Calculated properties

Q: What does HSE06 give for LaLuBi2 (P4/mmm)?
A: The D(E) averaged from about 0.2 eV below to about 0.2 eV above EF is 0.079 states/eV per atom.

Q: What does rVV10 give for C10F4N4S4 (P21/c)?
A: The B0 is 13 GPa.